Computed values

transition-state theory on rev-vdW-DF2 on r²SCAN+rVV10 geometries run on SiO2 in the amorphous state, one CH4 molecule (remark: not checked against measurements; a learned potential made the glass; uncertain by an order of magnitude or more; a real film may be far more permeable) finished: log10 of the permeability in mol/(m s Pa) (dilute gas, 25 °C, median over 5 cells) = -43.5, log10 of the permeability in mol/(m s Pa) (dilute gas, 200 °C, median over 5 cells) = -33.1, log10 of the permeability in mol/(m s Pa) (dilute gas, 400 °C, median over 5 cells) = -27.7, log10 of the permeability in mol/(m s Pa) (dilute gas, 900 °C, median over 5 cells) = -22.1
harmonic transition-state theory on rev-vdW-DF2 run on the reaction NH2* → NH* + H* on Si-terminated TaSi2(10-12) (remark: this method missed its lab check on barriers; the surface itself rearranges) finished: log10 of the forward rate constant in s⁻¹ (200 °C) = 1.3, log10 of the forward rate constant in s⁻¹ (300 °C) = 3.4, log10 of the forward rate constant in s⁻¹ (400 °C) = 4.9, log10 of the backward rate constant in s⁻¹ (300 °C, per site at unit coverages) = 0.1
PBE0-D3(BJ)//ωB97X-D3(BJ) run on electron-impact ion-pair formation from gas-phase CoCl(CO)3 producing CoCl(CO)2⁻ and CO⁺ (remark: not checked against measurements; a ground state's spin is unsure) finished: thermochemical threshold energy at 0 K = 13.19 eV
r2SCAN run on monoclinic P21/c ZrO2 with 18.8% cation-site Al doping and 4.69% of O sites vacant for charge compensation, fully relaxed, single Zr26Al6O61 SQS (remark: not checked against measurements) finished: shortest edge of the pseudocubic cell = 5.078 Å, middle edge of the pseudocubic cell = 5.142 Å, longest edge of the pseudocubic cell = 5.265 Å
r²SCAN-D4//ωB97X-D3(BJ) run on gas-phase ion-pair formation e⁻ + ScEtCl2 → ScEtCl⁺ (rearranged) + Cl⁻ + e⁻ (remark: not checked against measurements) finished: thermochemical threshold energy at 0 K = 7.91 eV
r²SCAN+rVV10 run on hydroxylated m-HfO2(-111) slab with 2.3 singly coordinated and 2.3 bridge-bonded OH groups per nm² of surface, N atom (bonded to 2 H and N, and to Hf of the surface; donating an H bond to O) of intact adsorbed N2H4, adsorbed at a surface density of 0.76 × 10¹⁴ per cm² finished: shortest bond length N-H = 1.02 Å, longest bond length N-H = 1.03 Å, bond length N-N = 1.44 Å, bond length N-Hf (to the surface) = 2.35 Å, hydrogen-bond length from H to its acceptor (donated to O) = 1.99 Å, height above the adsorbate-free surface's top heavy atom = 0.5 Å
r²SCAN+rVV10 run on SiH2Cl2-adsorbed hydroxylated α-Al2O3 (0001) surface, 15.3 bridging OH groups/nm², adsorbed without dissociation, 0.73/nm² (remark: a bond of the surface opens) finished: deformation energy of the surface = 1.17 eV, deformation energy of the adsorbate = 3.02 eV, interaction energy of the deformed adsorbate and surface = -4.76 eV, nonlocal dispersion term of the adsorption energy = -0.33 eV, zero-point energy change on adsorption = 0.06 eV, highest harmonic wavenumber of the adsorbate = 2269 cm-1
r²SCAN+rVV10 on rescaled PBEsol geometries run on Ru (space group P63/mmc), surface step with line direction [0001] on the (10-10) plane, (4-1-30) vicinal slab, no reconstruction, step height 1 layer, terrace width 9.4 Å, short first interlayer spacing on the terrace, second-lowest-energy step-edge termination (PBEsol), minimum coordination number 5 at Ru (remark: run without spin, though a magnetic state lies lower; such dipoles came out smaller than the few measured ones) finished: step dipole moment per period (positive if it lowers the work function) = 0.416 D
r²SCAN + Landauer transport run on Σ29 (423)[11-2] symmetric tilt grain boundary in CsCl-type IrAl (remark: this method missed its lab check on pure metals' clean boundaries; may not be converged) finished: specific resistance = 9.15 fΩ m², mean electron reflection probability = 73.9 %, Landauer conductance per area = 0.08082 ×10¹⁵ S/m²
PBE0-D3(BJ)//ωB97X-D3(BJ) run on gas-phase dissociative ionization e⁻ + HCOOMe → O2CH⁺ (rearranged) + CH3 + 2 e⁻, parent molecule: methyl formate finished: thermochemical threshold energy at 0 K = 11.32 eV
HSE06 ΔSCF on r²SCAN geometries run on c-Si, (Se(Si)–O(i)) defect complex, charge 0, atom: Si with 1 O at 1.61 Å, 2 Si at 2.32 Å and 1 Se at 2.43 Å, 1.6 Å from the defect (remark: such values missed their lab check; one k-point can split like atoms by about 0.3 eV; the frozen core may make Si's shifts 10 to 20% too large) finished: core-level Si 2p binding-energy shift (relative to the perfect crystal) = 1.06 eV
r2SCAN run on CoSi2 (space group Fm-3m), CaF2-type, [100] compression, all other stresses relaxed to zero (remark: past the first instability in r2SCAN) finished: true compressive stress (at 14% compressive strain) = 44.7 GPa, true compressive stress (at 16% compressive strain) = 57.1 GPa, true compressive stress (at 18% compressive strain) = 72.0 GPa, true compressive stress (at 20% compressive strain) = 89.6 GPa, true compressive stress (at 22% compressive strain) = 109.4 GPa, true compressive stress (at 24% compressive strain) = 131.5 GPa